formula; space group; system; theory; N(E) within ~0.2 eV of E_F [states/eV per atom]
AuCu2Sn4; R-3m, no. 166; (10-11)-oriented surface, t_film = 11.2 Å; PBEsol; 0.445